| crystal | system | functional | remark | ⁶⁷Zn NMR quadrupolar coupling parameter C_Q [MHz] |
|---|---|---|---|---|
| amorphous InGaZnO₄ quenched at 270 K/ps | Zn atom (bonded to 5 O; 3.33 Å from the defect) at an O vacancy holding one H (charge -1; as H on metal; the missing O was bonded to 1 In, 1 Ga and 2 Zn; nearest metals Zn at 1.7 Å, Zn at 1.8 Å, Ga at 1.8 Å, In at 2.6 Å and Zn at 3.3 Å) | LAK on r2SCAN geometries | such values missed their lab check; a learned potential made the glass; it may ionize in a larger cell; metals trap two of the electrons, and in HSE06 such forms are almost never as stable as charge +1 | 19.8 |